Simulation summary

PBEsol predicts that AgAuPb8 in No. 21 (remark: doubtful: the cell and its end members may not have kept one structure) has an energy of mixing from AuPb4 and AgPb4 in the Ccce structure of 0.337 meV/atom.